DFT results

| Formula | Space group | Functional | Mean distance from the Te site to its 6 nearest neighbours [Å] |
|---|---|---|---|
| ZnTeO4 | P2/c, #13 | r²SCAN | 1.947 |